Computed values

Task: estimate the r²SCAN+rVV10 result for Ag2AsSe5 [P1].
Answer: 4d-projected local density of states at the Fermi level per eV per silver atom 0.26, 4s-projected local density of states at the Fermi level per eV per arsenic atom 0.018, 4p-projected local density of states at the Fermi level per eV per arsenic atom 0.067 and 4p-projected local density of states at the Fermi level per eV per selenium atom 0.57